Calculated properties

When the reaction SiMe2(C2H4CF3)(NMe2) → C7H15F3NSi* + H* (by C-H scission, with the H going to the surface's N; SiMe2(C2H4CF3)(NMe2) = (dimethylamino)dimethyl(3,3,3-trifluoropropyl)silane) on TiN (100), bare (1.16 nm² cell) is calculated with RPBE//r2SCAN+rVV10 (remark: r2SCAN+rVV10 missed its lab check on barriers; crowded by its periodic images), the activation barrier from the adsorbed state is 1.53 eV and the TS energy relative to separated reactants is 2.42 eV. We ran r2SCAN+rVV10 on the reaction Ru(dmbd)(CO)2* + H2 → Ru(dmbd)(CO)2(H2) (which leaves the surface) on amorphous HfO2 with 6.7 OH per nm², carrying the product of Ru(dmbd)(CO)3 → Ru(dmbd)(CO)2* + CO (1.19 nm² cell) (remark: not checked against measurements; one patch of a glass that a learned potential made; the precursor's own reaction is doubtful) and found that its activation barrier from the adsorbed state is 0.77 eV, its reaction energy from the separated reactants to the adsorbed products is 0.09 eV and its by-product desorption energy is 0.86 eV.